First-principles data

1. As3 Mg2 Pb3 [No. 99]: MACE-MPA-0 (machine-learned potential) volume 25.0 Å³/atom
2. C1 O6 Si2 [No. 21]: DFT (PBE) lowest optical phonon at the zone centre (negative if imaginary) -141.1 cm⁻¹
3. N2 Sc1 Y1 [No. 156], P = 3 GPa: DFT-LDA volume 14.6 Å³/atom
4. In1 Na1 Te2 [No. 140], P = 2 GPa: HSE06@PBE calculated smallest direct gap 1.446 eV
5. RuB2 [Pmmn], +2% uniaxial strain along [001], other dimensions held: SCAN density of states within about 0.2 eV of the Fermi level 0.200 states/eV per atom
6. Co1 Ge1 Ni1 Si1 [No. 25]: optB86b-vdW (remark: doubtful: it relaxed to a cell whose proportions differ from the given one's by over 8%) density of states within about 0.2 eV of the Fermi level 0.563 states/eV per atom, mean Fermi velocity 3.105 10⁵ m/s
7. In4P2AsSb [P-42m]: DFT (PBE) (remark: doubtful) elastic constant C44 30.79 GPa, Poisson's ratio (Hill average) 0.309, Vickers hardness (empirical estimate) 3.253 GPa, longitudinal speed of sound in a polycrystal 3.935 km/s, transverse speed of sound in a polycrystal 2.069 km/s, elastic Debye temperature 222.7 K
8. Ca1 K1 Nb1 O6 W1 [No. 216], P = 5 GPa: PET-OMAD-S (machine-learned potential) volume 12.1 Å³/atom
9. YSc6GaN8 [Pm]: AM05 (remark: doubtful: it includes the strain energy of another functional's geometry) formation energy -1.88 eV/atom
10. Mo1 N2 Zr1 [No. 123]: PET-OMat-S (machine-learned potential) lowest optical phonon at the zone centre (negative if imaginary) -160.6 cm⁻¹
11. Ru5Ga3 [Cmmm]: MACE-MPA-0 (machine-learned potential) bulk modulus 241 GPa
12. Mg2 O3 Zn1 [No. 71], (010)-plane biaxial strain: -2.4%: GW (G0W0@PBE) calculated band gap 5.25 eV